r2SCAN on HSE06 geometries run on hexagonal lanthanum(III) oxide (space group P-3m1), zirconium–nitrogen complex (Zr_La–N_O), charge +3, spin 1/2, on the O site with 4 La at a mean 2.39 Å, about C1 symmetry, nucleus: La with 6 O at 2.33 to 2.74 Å and 1 N at 2.57 Å, 2.57 Å from the atom with the most spin (remark: the isotropic part lacks core polarization) finished: ¹³⁹La Fermi contact hyperfine coupling = -11.0 MHz, lanthanum-139 axial hyperfine parameter b (with A∥ = a + 2b) = 1.55 MHz